Simulation summary

Task: estimate the r2SCAN meta-GGA result for CFe2GeSiZr2 [#8].
Answer: minimum iron–carbon bond distance d_min 1.85 Å, minimum iron–silicon bond distance d_min 2.31 Å, minimum iron–germanium bond distance d_min 2.38 Å and minimum zirconium–carbon bond distance d_min 2.41 Å

Q: What does r2SCAN meta-GGA give for CdHg2Th [#225]?
A: The minimum mercury–cadmium bond distance d_min is 3.17 Å and the minimum thorium–mercury bond distance d_min is 3.17 Å.

Task: estimate the r²SCAN+U result for Sr4CuMn2O9 [P1].
Answer: minimum manganese–oxygen bond distance d_min 1.80 Å, minimum copper–oxygen bond distance d_min 1.96 Å and minimum strontium–oxygen bond distance d_min 2.40 Å

Task: estimate the r2SCAN meta-GGA result for ordered VW0.5Mo0.5 [#123].
Answer: minimum vanadium–molybdenum bond distance d_min 2.65 Å and minimum vanadium–tungsten bond distance d_min 2.66 Å

Task: estimate the r2SCAN meta-GGA result for N5NbSc4 [#71].
Answer: minimum niobium–nitrogen bond distance d_min 2.22 Å and minimum scandium–nitrogen bond distance d_min 2.22 Å

Task: estimate the r2SCAN meta-GGA result for Bi6GeZr10 [#162].
Answer: minimum zirconium–germanium bond distance d_min 2.71 Å, distance between nearest zirconium atoms 2.97 Å and minimum zirconium–bismuth bond distance d_min 2.99 Å

Task: estimate the r²SCAN+rVV10 result for TbFe(CN)6·4H2O [Cmcm].
Answer: minimum oxygen–hydrogen bond distance d_min 0.97 Å, minimum carbon–nitrogen bond distance d_min 1.16 Å, minimum iron–carbon bond distance d_min 1.89 Å and minimum terbium–oxygen bond distance d_min 2.33 Å

Q: What does r²SCAN+U give for CoLi6O4 [#137]?
A: The minimum lithium–oxygen bond distance d_min is 1.89 Å and the minimum cobalt–oxygen bond distance d_min is 1.99 Å.

Task: estimate the r²SCAN+U result for alluaudite-type H2Mn3NaO12P3.
Answer: minimum hydrogen–oxygen bond distance d_min 1.04 Å, minimum phosphorus–oxygen bond distance d_min 1.52 Å, minimum manganese–oxygen bond distance d_min 2.12 Å and minimum sodium–oxygen bond distance d_min 2.33 Å

Q: What does r2SCAN meta-GGA give for Ga2ScY [#38]?
A: The distance between nearest gallium atoms is 2.56 Å, the minimum scandium–gallium bond distance d_min is 2.95 Å and the minimum yttrium–gallium bond distance d_min is 2.96 Å.

Q: What does r²SCAN+rVV10 give for PbRa3Se4 [#65]?
A: The minimum lead–selenium bond distance d_min is 3.22 Å and the minimum radium–selenium bond distance d_min is 3.32 Å.

Task: estimate the r²SCAN+rVV10 result for CaScTe2 [R-3m].
Answer: minimum scandium–tellurium bond distance d_min 2.97 Å and minimum calcium–tellurium bond distance d_min 3.11 Å

Task: estimate the r2SCAN meta-GGA result for Mo5V [#65].
Answer: distance between nearest molybdenum atoms 2.69 Å and minimum vanadium–molybdenum bond distance d_min 2.69 Å

Task: estimate the r²SCAN+rVV10 result for C16H13BrN2O5Pd [P-1].
Answer: minimum hydrogen–carbon bond distance d_min 1.07 Å, minimum carbon–oxygen bond distance d_min 1.22 Å, minimum nitrogen–carbon bond distance d_min 1.32 Å, distance between nearest carbon atoms 1.36 Å, minimum palladium–carbon bond distance d_min 1.94 Å and minimum palladium–bromine bond distance d_min 2.55 Å

Task: estimate the r²SCAN+rVV10 result for Cl4CuRbTl [#11].
Answer: minimum copper–chlorine bond distance d_min 2.20 Å, minimum thallium–chlorine bond distance d_min 3.14 Å and minimum rubidium–chlorine bond distance d_min 3.24 Å

Task: estimate the r²SCAN+rVV10 result for C4H4N2O10V4Zn [#63].
Answer: minimum carbon–hydrogen bond distance d_min 1.08 Å, minimum carbon–nitrogen bond distance d_min 1.33 Å, minimum vanadium–oxygen bond distance d_min 1.63 Å and minimum zinc–oxygen bond distance d_min 2.06 Å